Simulation summary

Crystal  Space group  Functional  Remark  ΔEf [eV per atom]  experimental value
monoclinic LiScZrCoCu2Al3  Pm  r2SCAN+rVV10  -  -0.31  -
tetragonal zinc diarsenide (ZnAs2)  P4_32_12  HSE06  -  -0.24  ZnAs2 (P21/c): formation enthalpy -41.8 kJ/mol (single crystal, 298.15 K)
orthorhombic ZrTi3Ta2Ge4  Amm2  MS2  doubtful: it includes the strain energy of another functional's geometry  -0.69  -
trigonal FeCo6Pd  P3m1  r2SCAN  -  0.05  -